Crystal  System  Theory  Remark  Result
a-InGaZnO₄ obtained at a quenching rate of 3 K ps⁻¹  In atom (bonded to 5 O; 2.61 Å from the defect) at interstitial H (charge +1; as a hydroxyl; nearest metals Zn at 2.5 Å, In at 2.6 Å, Ga at 2.9 Å, Zn at 2.9 Å and Zn at 3.1 Å)  r2SCAN meta-GGA  such values missed their lab check, which had only other elements; a learned potential made the glass; includes a lasting rearrangement of the glass  quadrupole coupling C_Q of ¹¹⁵In -242 MHz; field-gradient asymmetry η 0.48
Ge in place of one Ru atom 3.9 Å below the stepped Ru(10-15) surface  -  rev-vdW-DF2  -  height of Ge above the clean surface's top atoms -3.87 Å; displacement of Ge from the lattice site 0.02 Å; distance from Ge to the nearest Ru 2.67 Å; Bader charge of Ge 0.24 e; largest displacement of a host atom 0.06 Å
clean Mo(110)  reaction C5H13O2Si* → C3H7* + C2H6O2Si* at a full inhibitor layer of trimethoxy(propyl)silane (bound by Si(nPr)(OMe)3 → SiC5H13O2* + CH2O* + ½ H2; 2.0 per nm²), 1.54 nm² supercell  r²SCAN+rVV10  -  Bader charge of the reacting Mo atom at the transition state 0.06 e; Bader charge of the reacting Si atom at the transition state 1.60 e; Bader charge of the reacting C atom at the transition state -0.46 e
aqueous Si-Si bond oxidation reaction SiH₂(OH)-Si(OH)₃ + H₂O₂ (cluster model of silicon)  extra explicit H2O: 3, etchant: 1 mol/L, reaction type: multistep oxidation  LC-ωPBE-D3(BJ)/SMD//B3LYP-D4  this method missed its lab check; the change with temperature is unreliable  log10 of the Eyring rate per bond in s⁻¹ (80 °C, 1 mol/L of etchant) -4.1